- Bi₂SeTe₂, two-dimensional crystal, biaxially strained in-plane by -1%: LDA ionisation energy 5.54 eV
- CsKSnCl6 (F-43m), (110) surface, 7.4 Å film: PBE ionisation energy 7.18 eV
- Ga₂SSe (C2/m), two-dimensional crystal, number of layers: 2: r²SCAN+D3(BJ) ionisation energy 5.87 eV
- AsGa₂N, (112̄0) surface slab, ~7 Å thick, indexed on the ordered crystal's axes, outermost As replaced by Sb: HSE06 ionisation energy 5.07 eV
- Sb₂Se₅Sn₂ (010) (Cm), 8.9 Å thick: LDA ionisation energy 4.95 eV
- HgSe₂Zn (112̄0) (P3m1), 8.5 Å thick: LDA ionisation energy 5.89 eV
- carbon (C), substitutional As (As_{C}) in a sheet, site fraction 1/32: PBE (remark: doubtful) ionisation energy 4.28 eV
- ClNaO₃ (001) (P2₁/m), 18.7 Å thick: PBEsol ionisation energy 6.76 eV